Calculated properties

Compound  System  Theory  Remark  Thermodynamic transition level ε(-1/-2) relative to the valence band maximum of amorphous InGaZnO4 [eV]
interstitial O near the interface of amorphous Al2O3 on amorphous InGaZnO4  1.5 Å into the amorphous InGaZnO4 from interface 2, bonded to 1 Al + 1 O at charge 0, bonded to 1 Al + 2 In at charge -2  DFT-r2SCAN  one site in one model; a metastable level in HSE06; the glass itself may hold the carrier; includes a wider rearrangement of the stack; not converged with the cell's size; the same calculation in HSE06 missed its lab check  0.48